| Crystal | Space group | System | Theory | Remark | Substitution energy [eV] |
|---|---|---|---|---|---|
| Ag3Au2Mg4 | P-3m1 | Hg_Ag defect (14-fold site), 1 out of 12 | r²SCAN | - | 0.0 |
| WAs2 | C2/m | Ga_W defect, 1 out of 12 | GGA-PBEsol | - | 1.5 |
| ZrCuNaS3 | Cmcm | Ag_Cu defect, 1 out of 6 | r²SCAN | - | 1.0 |
| BiBa2 | I4/mmm | Pb_Bi defect, 1 out of 10 | BEEF-vdW | doubtful: it includes the strain energy of another functional's geometry | 0.9 |